formula, space group, case, method, result
In2GaAs3, C2221, "(110) surface, 5.7 Å film", r2SCAN, VBM depth below vacuum 4.6 eV
ThPbBr6, "P-31c, trigonal", -, PBEsol, ω_max(Γ) of the simulation cell 206.6 cm⁻¹; hole effective mass m_h* harmonically averaged over directions 0.607 m_0